DFT results

With r2SCAN+rVV10, we obtain for the (111) surface of CdO (Pm-3n) (5.4 Å film) an electron affinity (EA) of 4.4 eV.